Computed values

Task: estimate the PBEsol result for the band of the antisymmetric C-H stretch of CH3 bonded to O (6 modes per cell) at the reacting site after the step O-H* + Si(nPr)(OMe)3 → O-Si(OMe)3* + C3H8 on α-cristobalite SiO2(101) with 4.9 single silanols per nm² (1.6 nm² cell) (remark: such values missed their lab check in r2SCAN+rVV10; the product may have lower forms).
Answer: intensity-weighted average harmonic wavenumber 3035 1/cm